indium oxide bromide (InOBr) [Pmmn] was studied in r²SCAN, where its hole effective mass in the heaviest direction equals 5.12 m_0, its energy separation to the next band at the valence band maximum equals 0.15 eV, its smallest vertical gap to the next band up among states near the conduction band edge equals 2.44 eV and its minimum VB1–VB2 splitting over states near the VBM equals 0.00 eV.
Within rev-vdW-DF2 (on a learned potential's structures, which DFT didn't relax again where its forces were small, with any size correction from that potential's own relaxations), Li3O(OH) [Ima2] (ion: Li, by: vacancy, directions: 3) is found to have an E_m (Li vacancy, 3D) of 0.57 eV.